In3AlP2Sb2 [Pm], substitutional cadmium impurity at the indium site (site 3 of 3), sublattice concentration 1/12; SevenNet-0+D3(BJ) (machine-learned potential); ΔE_sub: 0.05 eV
MgTiCu4In2 [P4/mmm], substitutional platinum impurity at the copper site, sublattice concentration 1/16; PBEsol; ΔE_sub: -1.24 eV